Q: What does LAK on r2SCAN geometries give for an H atom (neighbours Zn at 1.79 Å (which has 5 O), Zn at 1.82 Å (3 O); nearest O at 2.31 and 2.51 Å) at interstitial H (charge 0; as H on metal; nearest metals Zn at 1.8 Å, Zn at 1.8 Å, Zn at 2.8 Å, Ga at 3.1 Å and Ga at 3.1 Å) in low-density amorphous structure of InGaZnO<sub>4</sub> at 5.53 grams per cubic centimetre (remark: a learned potential made the glass; the structure isn't a minimum in HSE06; this form is never the stable one in HSE06)?
A: The integrated s spin density within the atom's PAW sphere is 0.176 electrons.

Task: estimate the ωB97M-V//ωB97X-D3(BJ) result for the gas-phase dissociative ionization e⁻ + Si(iBu)Cl2 → Si(iBu)Cl + Cl⁺ + 2 e⁻ (remark: not checked against measurements).
Answer: thermodynamic threshold energy at 0 K 16.28 eV